We ran r²SCAN+rVV10 on Li2TlAsSe4 (I-42m) (remark: doubtful) and found that its hole effective mass (harmonic mean over directions) is 0.487 m_e.